PBEsol on rescaled r2SCAN geometries run on Ru-Al compound RuAl (Pm-3m), free-standing wire, 0.96 nm across and running along [111],, Al14Ru14 per period, 28 atoms in total (remark: functionals differ widely on its moments) finished: max. site magnetic moment = 0.28 μ_B, lowest site magnetic moment (largest moment taken as positive) = 0.00 μ_B, sum of local magnetic moments per 28-atom cell = 1.76 μ_B